We ran r2SCAN+rVV10 on the reaction GeH2(g) + Cl* → GeH2Cl* (insertion in a surface bond) at a surface Si atom on Cl-terminated Si(110) (1.25 nm² cell) (remark: includes the strain of a crowded layer) and found that its TS distance between the Ge and Si atoms that become bonded is 2.41 Å, its TS distance between the Ge and Cl atoms that become bonded is 2.69 Å, its TS bond length of the Si–Cl bond that is cleaved is 2.39 Å and its lower bound on the imaginary frequency of the transition state is 48 cm⁻¹.